Crystal; Case; Theory; Remark; Initial-state Zn 1s binding-energy shift (relative to its element's mean in the defect-free film) [eV]; Initial-state Zn 1s binding-energy shift (relative to the same atom without the defect) [eV]
In-Zn-O in the amorphous phase (In:Zn at. ratio 1:2); "Zn atom (neighbours O at 1.89, 1.92 and 1.92 Å; nearest metal Zn at 3.06 Å; 2.65 Å from the defect) at an O vacancy (charge +2; the missing O was bonded to 1 In and 3 Zn; nearest metals In at 2.3 Å, Zn at 2.4 Å, Zn at 2.5 Å, Zn at 2.7 Å and Zn at 3.3 Å)"; r²SCAN; "not checked against measurements; a learned potential made the glass; without the cell's charged background, about 0.2 eV higher per unit of positive charge; with the core hole its sign may differ"; 0.73; 0.57